Calculated properties

We ran HSE06 on interstitial H near the interface of orthorhombic HfO2(100) on amorphous SiO2 (0.8 Å into the amorphous SiO2 from interface 2, bonded to 1 O at charge +1, bonded to 2 Hf at charge -1) (remark: one site in one model; its depth differs with its charge; this method missed its lab check) and found that its transition level above valence band of orthorhombic HfO2 (+1/-1) is 4.74 eV, its transition level below conduction band of orthorhombic HfO2 (+1/-1) is 1.30 eV, its transition level above valence band of amorphous SiO2 (+1/-1) is 5.17 eV and its transition level below conduction band of amorphous SiO2 (+1/-1) is 2.30 eV.